Simulation summary

the reaction MoF5* → MoF4* + F* on Mo(110) precovered with 7.1 CH3 per nm² (1.12 nm² cell) was studied in rev-vdW-DF2 (remark: this method missed its lab check on clean surfaces' barriers; the layer rearranges into a higher form than its reference, and a lower one may exist; the barrier may be too high, as the path starts above the reactants' lowest state), where its activation barrier from the adsorbed reactant equals 0.54 eV.
Within r²SCAN+rVV10, a C atom (bonded to 2 H, C and Al; one of 3 alike) of intact adsorbed Al(iBu)3 on hydroxylated α-Al2O3(0001) termination with 15.3 μ-OH/nm² (coverage 0.73 × 10¹⁴ cm⁻²) is found to have a shortest bond length C-H of 1.10 Å, a longest bond length C-H of 1.11 Å, a bond length C-C of 1.54 Å, a bond length C-Al of 2.02 Å and a height above the adsorbate-free surface's top heavy atom of 2.8 Å.
Within r2SCAN, V on Ir's site in amorphous Ir45Ta55 (mean over sites) (remark: a learned potential made the glass) is found to have a Bader charge of V of 0.85 e, a Bader volume of V of 10.6 Å³, a magnetic moment of V of 0.6 μB and a distance from V to its nearest atom of 2.52 Å.
Within PBEsol, the band of the Mo-Cl stretch of Cl bonded to Mo (mixed with the wag of NH2 bonded to Si; motion of the slab's own bonds; 2 modes per cell) at the reacting site after the step N-H* + MoO2Cl2 → N-MoO2Cl* + HCl on Si(100)-(2×1) with 0.5 ML NH2 and 0.5 ML H (one of each on every dimer, NH2 all on one side of the row) (cell area 1.2 nm²) (remark: not checked against measurements; the product may have lower forms; rough, from few k-points) is found to have an infrared intensity (per cell, summed over both in-plane directions) of 670 km/mol.
A Zn atom (with a share of the trapped electrons; neighbours O at 1.90, 2.05 and 2.19 Å; nearest metal Zn at 2.41 Å; 4.21 Å from the defect) at interstitial H (charge -1; as a hydroxyl; nearest metals Zn at 2.6 Å, Zn at 2.6 Å, Zn at 2.6 Å, Ga at 2.6 Å and Zn at 2.8 Å) in amorphous oxide with a metal composition of In:Ga:Zn = 1:3:6 was studied in r²SCAN ΔSCF (remark: not checked against measurements; a learned potential made the glass; it may ionize in a larger cell; metals trap two of the electrons, and in HSE06 such forms are almost never as stable as charge +1; includes a lasting rearrangement of the glass; without the cell's charged background, about 0.2 eV higher per unit of positive charge), where its core-level Zn 2p binding-energy shift (relative to its element's mean in the defect-free film) equals -0.29 eV.
the aqueous cleavage of the Si-O bond of Si(OH)2-O in the ring Si(OH)2O(SiH2O)3 (a cluster model of SiO2) by F⁻ with NH4⁺ (3 additional explicit water molecules, 1 M preassociated etchant, associative pathway) was studied in r²SCAN-D4/SMD//B3LYP-D4 (remark: this method missed its lab check), where its Gibbs energy barrier at 25 °C (largest rise from the reactants or any minimum reached first) equals 53.8 kJ/mol and its log10 of the Eyring rate per bond in s⁻¹ (25 °C, 1 mol/L of preassociated etchant) equals 3.4.
Within r²SCAN+rVV10, the point defect Li(Cd) in cadmium telluride (CdTe) is found to have a Bader charge of the Li atom (defect charge -1) of 0.87 e.
Within HISS, F(O)–Lu(Hf) in baddeleyite-type hafnia (O site with 3 Hf ligands, mean bond length 2.08 Å, net spin moment 0 μB when the charge is 0 and 1 μB when it is -1) (remark: depends on the cell's size; the host also self-traps holes; such values missed their lab check) is found to have a vertical emission energy if radiative (hole capture at charge -1) of 5.26 eV.
Within HSE06+D3(BJ)//r²SCAN+rVV10, Ta4 supported on trimethylsilylated α-cristobalite SiO2(101) with OSiMe3 and OH surface densities of 2.4 and 2.4 nm⁻², respectively (prior to any reaction with the substrate) (remark: the same calculation in r2SCAN+rVV10 missed its lab check; may include a change of the surface itself; an atom lies within the surface; the two forms lie at unlike depths, so it's no preference of shape; rests on an intact structure that is metastable against reacting with the surface; the flat form isn't level) is found to have an energy of the heaped or upright form less the flat-lying form of -0.21 eV.
V_S near the h-BN/1L-MoS2 interface (interface 1, 1.5 Å deep in the monolayer MoS2) was studied in HISS (remark: one site in one model; the defect moves or rebonds away from this site; includes a wider rearrangement of the stack; a broken-symmetry spin state; the same calculation in HSE06 missed its lab check), where its transition level above valence band of monolayer MoS2 (0/-1) equals 1.26 eV.
The etch step (*N)2(*NH)SiF + CHF3(g) → (*N)2SiF2 + *NH(CHF2) (CHF3 breaking the Si-N back bond (to *NH)) on amorphous Si3N4 with 4.3 F and 4.3 NH per nm² (at the Si that starts bonded to F at 1.59, N at 1.69, N at 1.80 and N at 1.84 Å, whose 1.69 Å bond breaks, 1.16 nm² cell) was studied in r²SCAN+rVV10 (remark: a state is metallic, and so sensitive to the k-mesh; a structure isn't fully relaxed; one patch of a glass that a learned potential made; one site of one small amorphous model; other bonds change too; the surface is metastable, as it has a lower form), where its zero-point correction to the activation barrier (from the adsorbed state) equals -0.04 eV and its zero-point correction to the transition-state energy (relative to the separated reactants) equals -0.01 eV.
Within PBEsol ΔSCF on r²SCAN+rVV10 geometries, a surface O atom (bonded to 3 La, and to Hf of the adsorbate; 0.4 Å above the adsorbate-free surface's top heavy atom) beside intact adsorbed HfCl4 on clean h-La2O3(0001) surface (coverage 0.83 × 10¹⁴ cm⁻²) (remark: its lab check passed, but had no case like this; the substrate's O line converged slowly; a little less sure, as it converged slowly) is found to have a core-level O 1s binding-energy shift (relative to the substrate's own line) of 1.79 eV.
The point defect Ag(Zr) in monoclinic zirconium dioxide (charge 0, spin 1/2, about C1 symmetry, nucleus: O with 1 Ag at 1.98 Å and 2 Zr at 2.10 to 2.15 Å, 2.77 Å from the atom with the most spin) was studied in DD-PBE0 on HSE06 geometries (remark: a lower, rearranged state exists), where its isotropic ¹⁷O hyperfine coupling a equals -6.30 MHz, its axial ¹⁷O hyperfine coupling b (A∥ = a + 2b) equals -3.96 MHz, its quadrupole coupling eQVzz/h of ¹⁷O equals -7.01 MHz and its net spin on the atom (in its Voronoi cell) equals 0.022 electrons.
Si–C bond cleavage by aqueous F⁻ in the low-k organosilicate cluster model Si(OH)3-CH3 (1 extra explicit H2O, 1 M etchant, associative mechanism) was studied in LC-ωPBE-D3(BJ)/SMD//B3LYP-D4 (remark: this method missed its lab check; B3LYP-D4 and ωB97M-V disagree, so the saddle may be misplaced; with so few waters the barrier may be far off), where its Gibbs energy barrier at 25 °C (largest rise from the reactants or any minimum reached first) equals 149.8 kJ/mol and its log10 of the Eyring rate per bond in s⁻¹ (25 °C, 1 mol/L of etchant) equals -13.5.
an O vacancy near the interface of HfO2 on Ga-terminated GaAs(001) (0.1 Å into the GaAs from interface 1, the upper cation-terminated (001) face of GaAs against HfO2, total charge 0, reaction: the O vacancy + H2 → 2 H on its cations) was studied in RPBE (remark: one path at one site in one model; the products have a lower arrangement; not checked against measurements), where its energy of the final state relative to the neutral site alone and H2 in the gas equals 1.24 eV.
Within RPBE on r²SCAN geometries, the point defect Mn(Al) in cubic IrAl [Pm-3m] (remark: not checked against measurements) is found to have a solution energy (against bulk Mn and bulk Al) of 0.92 eV.